Calculated properties

HSE06-D3(BJ)//r²SCAN+rVV10 predicts that the reaction O-H* + Ta(NMe2)5 → O-Ta(NMe2)4* + HNMe2 (Ta(NMe2)5 = pentakis(dimethylamido)tantalum) on Cu2O(100) with 5.6 bridging OH per nm² (a model of copper's native oxide) (1.43 nm² cell) (remark: not checked against measurements) has a reaction energy (from the separated reactants to the adsorbed products) of -2.08 eV, a reaction energy (from the separated reactants to the separated products) of -1.30 eV, a reaction energy (from the separated reactants to the separated products, with the surface annealed) of -1.94 eV and a desorption energy of the gaseous product of 0.78 eV.